WMoS<sub>2</sub>Te<sub>2</sub> (P-6m2, No. 187), under 4 GPa by PBE+D3(BJ) (remark: doubtful: the gap is so narrow that the bands may be crossed or inverted) -> calculated band gap 0.06 eV
AuGaS2 (P-6m2), on the lattice of AuGaSe2 by LDA -> calculated band gap 0.00 eV